First-principles data

formula & symmetry & case & method & remark & result \\
\hline
Nowotny–Juza LiMgAs & - & - & r2SCANh & - & E$_{form}$ -0.9 eV per atom \\
manganese palladium oxide (MnPdO$_{2}$) & C2/m, monoclinic & - & DFT (r2SCAN) & - & crystal density 7.02 g/cm^3; decomposition energy (negative if stable) 80 meV atom⁻¹; atomization energy per atom 4.68 eV per atom; total DOS at the Fermi energy 0.46 per eV per atom \\
sodium yttrium bromide & R$\bar{3}$, rhombohedral & - & hybrid DFT (HSE06) & - & computed minimum direct band gap 5.80 eV \\
Cd1 N2 Si1 & I$\bar{4}$2d, tetragonal & - & DFT (r2SCAN) & - & average volume per atom 12 Å³ per atom \\
B4 S5 Sn2 Ti9 & P3m1, trigonal & - & DFT (PBE) & - & shear modulus G 111 GPa; modulus of elasticity 266 GPa \\
strontium manganese oxide (Sr$_{2}$Mn$_{3}$O$_{8}$) & C2/m, monoclinic & - & r2SCAN+U & the magnetic order is undecided & magnetic moment 0.7 μ_B/atom \\
RbHg2 & P63/mmc & no spin & DFT (r2SCAN) & - & E$_{form}$ -0.3 eV per atom \\
Na2Sn3 & P4132 & - & DFT (r2SCAN) & - & average volume per atom 29 Å³ per atom \\